Calculated properties

Formula  System  Theory  Remark  Quadrupole coupling C_Q of ²H [MHz]  Field-gradient asymmetry η
amorphous phase of In-Ga-Zn-O with 5:1:6 cation stoichiometry  H atom (neighbours Zn at 1.71 Å (which has 4 O), In at 1.87 Å (5 O), Zn at 2.17 Å (3 O); nearest O at 2.62 and 2.63 Å) at interstitial H (charge -1; as H on metal; nearest metals Zn at 1.7 Å, In at 1.9 Å, Zn at 2.2 Å, Zn at 3.3 Å and Zn at 3.3 Å)  HSE06 on r2SCAN geometries  such values missed their lab check, which had only other elements; a learned potential made the glass; usually not the lowest form at this charge  0.069  0.14
amorphous Ga-Zn oxide (Ga:Zn = 5:1)  H atom (neighbours Ga at 1.61 Å (which has 4 O); nearest O at 2.50 and 2.56 Å) at an O vacancy with one H 2.1 Å away (charge -1; as H on metal; the missing O was bonded to 3 Ga; the metals nearest to the vacant site are Ga at 1.5 Å, Ga at 1.6 Å, Ga at 2.1 Å, Ga at 3.2 Å and Zn at 3.3 Å)  LAK on r2SCAN geometries  such values missed their lab check, which had only other elements; a learned potential made the glass; metals trap two of the electrons  0.064  0.24